{"formula": "8-formula-unit SrHfO3 perovskite supercell with 1 Cd substituted for Sr", "case": "unstressed P-4m2 structure", "xc": "r2SCAN+rVV10", "remark": "not checked against measurements", "fractional contribution of oxygen to the valence band edge": 0.95, "fraction of Cd character at the bottom of the conduction band": 0.43, "fraction of O character at the bottom of the conduction band": 0.33, "fraction of Hf character at the bottom of the conduction band": 0.16, "fraction of Sr character at the bottom of the conduction band": 0.08}